{"formula": "α-cristobalite SiO2(101) with 4.9 single silanols per nm²", "case": "reaction Si-O-H* + SiMe3(NMe2) → Si-O-SiMe3* + HNMe2 (next cycle's ligand exchange; following O-H* + SiCl4 → O-SiCl3* + HCl and then O-SiCl3* + H2O → O-SiCl2(OH)* + HCl and then O-SiCl2(OH)* + H2O → O-SiCl(OH)2* + HCl and then O-SiCl(OH)2* + H2O → O-Si(OH)3* + HCl; the grafted Si is bonded to one O of the surface), 1.63 nm² cell", "xc": "r2SCAN+rVV10", "remark": "so low a frequency is only rough", "lower bound on the transition state's imaginary frequency [cm-1]": 119}
{"formula": "(2×1)-reconstructed Si0.5Ge0.5(100) surface with each dimer atom terminated by one chlorine atom", "case": "etch step (*Si)GeCl3 → *SiCl + GeCl2(g) (GeCl2 leaving; once the site has reacted with 2 Cl2), at the Ge that starts bonded to Cl at 2.18, Cl at 2.18, Cl at 2.20, Cl at 2.77 and Si at 2.53 Å, whose 2.18 Å bond breaks, whose 2.53 Å bond breaks, 1.22 nm² cell", "xc": "r2SCAN+rVV10", "remark": "includes the strain of a crowded layer; one random arrangement of the alloy; so low a frequency is only rough", "lower bound on the transition state's imaginary frequency [cm-1]": 91}
{"formula": "H/Ge(111)", "case": "reaction GeH3SiH3(g) + H* → GeH3* + SiH4(g) (exchange with a surface group; the molecule's Ge atom gives one of its own H atoms to the leaving group, and takes the surface's) at a surface Ge atom, surface supercell of 1.25 nm²", "xc": "r2SCAN+rVV10", "lower bound on the transition state's imaginary frequency [cm-1]": 591}
{"formula": "bare α-Al2O3(1-102)", "case": "etch step *AlF2 + HF(g) → *AlF2-F + H (on 1 O), where F is shared with Al (HF splitting its H-F bond; once the site has reacted with 2 HF), 1.22 nm² cell", "xc": "r2SCAN+rVV10", "remark": "the saddle covers only a later part of the step; so low a frequency is only rough", "lower bound on the transition state's imaginary frequency [cm-1]": 41}
{"formula": "Si(100)-(2×1), with one Cl on each dimer atom", "case": "etch step Cl2(g) → Cl (held as an anion, near the surface but with no covalent bond to it) + Cl (on the site's neighbour Si and the site's own Si), with the surface's Si-Si (the named bond) parted (the first reaction of Cl2 near the Si-Si back bond of (*Ge)(*Si)SiCl2; once the site has reacted with 1 Cl2; Ge in place of one of the site's Si neighbours), 1.18 nm² cell", "xc": "r2SCAN+rVV10", "remark": "includes the strain of a crowded layer; so low a frequency is only rough", "lower bound on the transition state's imaginary frequency [cm-1]": 110}